r²SCAN predicts that ZnCuP in F-43m, cubic has a lowest zone-center optical phonon frequency (negative if imaginary) of 112.6 cm-1.